OH-terminated α-cristobalite SiO$_2$(101) with 4.9 single Si-OH groups per nm², band of the rock of CH2 bonded to C and N (mixed with the C-C stretch of CH2 bonded to C and N; the 3rd highest in wavenumber of 4 such; one mode per cell) at the reacting site after the step O-H* + SiMe3(NC4H8) → O-SiMe2(NC4H8)* + CH4, 1.6 nm² cell | DFT-PBEsol (remark: such values missed their lab check in r2SCAN+rVV10; the product may have lower forms) | ν̃_harm 936 cm⁻¹
Al$_7$BN$_8$ (space group Cm, #8), point defect Fe$_\text{Al}$, an ordered alloy, on the 4b site with 4 N neighbours at a mean 1.90 Å | DD-RSH-CAM | shortest Fe–N bond length, q = +3 1.85 Å | off-centre displacement of the Fe atom at charge +3 0.09 Å | shortest Fe–N bond length, q = +2 1.82 Å | off-centre displacement of the Fe atom at charge +2 0.10 Å | shortest Fe–N bond length, q = 0 1.92 Å | off-centre displacement of the Fe atom at charge 0 0.03 Å